First-principles data

| Compound | Method | Remark | Result |
|---|---|---|---|
| gas-phase abstraction reaction of MoOCl4 with CH3 to give MoOCl3 and CH3Cl | ωB97X-D3(BJ) | - | entropy of activation at 298 K with respect to the free reactants (doublet channel, 1 bar standard state) -106.9 J/(mol K); ZPE contribution to ΔH‡ relative to the separated reactants on the doublet surface 4.9 kJ/mol |
| gas-phase formation of Rh(CH3)F5 and Al(CH3)2F from RhF6 and Al(CH3)3 via ligand exchange | PBE0-D3(BJ)//ωB97X-D3(BJ) | not checked against measurements; one step's saddle wasn't found in DFT | transition-state enthalpy at 298 K (relative to the separated reactants, quartet path, step 2 of 2) -313.3 kJ/mol |